First-principles data

Crystal; Space group; Functional; Remark; Magnetic moment [μB/atom]
Cr2TiNb10VO8; P4/mmm; DFT-r2SCAN; -; 0.21
MnCr2VTe4; P-1; DFT-r2SCAN; the magnetic order is undecided; 0.00
Tc-Ru compound TcRu3; Pmma, No. 51; DFT-r2SCAN; -; 0.00
CoPd3Zn4; I4/mmm; DFT-r2SCAN; -; 0.00
MgV2Pd2; I4/mmm; DFT-PBEsol; the magnetic order is undecided; 0.20
ruthenium vanadium oxide (Ru2VO6); P-421m, No. 113; r²SCAN+U; the magnetic order is undecided; 0.11
Fe3Rh4; R-3; DFT-r2SCAN; -; 2.02
Ag2GaAlO4; C2/c; DFT-r2SCAN; -; 0.00
titanium technetium oxide (Ti3TcO8); C222, No. 21; DFT-r2SCAN; -; 0.00
AgAsSe3; P-1, No. 2; r²SCAN+rVV10; -; 0.00
V2SiO6; P21; r²SCAN+U; the magnetic order is undecided; 0.22
MgZn2O3; Cc; DFT-r2SCAN; -; 0.00
BaCo4Pt2; P-3; DFT-r2SCAN; the magnetic order is undecided; 1.07
SnSi5; P3m1; DFT-r2SCAN; -; 0.00
Rh5As4P; P21/c, No. 14; r²SCAN+rVV10; -; 0.00
strontium tin niobium nitride (SrSnNbN3); P21/c, No. 14; DFT-r2SCAN; -; 0.00
Sr2CaH6; P-62m; DFT-r2SCAN; -; 0.00
anatase TiO2; -; r²SCAN+U; -; 0.00
barium cadmium oxide (BaCdO2); I-42d, No. 122; DFT-r2SCAN; -; 0.00
strontium calcium oxide (SrCa4O5); I4/m, No. 87; DFT-r2SCAN; -; 0.00
Li7MgMn6S7Br7; P3; r²SCAN+U+rVV10; -; 0.00
CaSn2Se4F2; C2/m, No. 12; DFT-r2SCAN; -; 0.00
Co-Sn compound Co8Sn; I4/mmm, No. 139; DFT-r2SCAN; -; 1.58
La2NiO5; P21/c; DFT-r2SCAN; -; 0.00
Zn3MnFe8S16; P-421c; DFT-r2SCAN; -; 0.18
manganese gallium silicide (Mn2GaSi); I4/mmm, No. 139; DFT-r2SCAN; -; 0.00
Sr-La-Mo compound SrLaMo; Pbcm, No. 57; DFT-r2SCAN; -; 0.10
indium tungsten oxide (In2WO6); P321, No. 150; r²SCAN+rVV10; -; 0.00
niobium copper boride (Nb5CuB3); Pm, No. 6; DFT-r2SCAN; -; 0.00
calcium-ferrite-type CaCr2O4; -; r²SCAN+U; -; 0.00
Ag2BiSnO6; C2; DFT-r2SCAN; -; 0.00
tantalum molybdenum oxide (Ta2MoO7); Cm, No. 8; r²SCAN+U+rVV10; the magnetic order is undecided; 0.07